Simulation summary

| compound | method | remark | antiphase boundary energy [J/m²] |
|---|---|---|---|
| CsCl-type OsAl (2 3 1) planar fault (initial APB vector 1/2[1 -1 1], final vector ≈ [0.65 -0.62 0.57]) | RPBE | not checked against measurements; it slid to another displacement vector as it relaxed | 0.428 |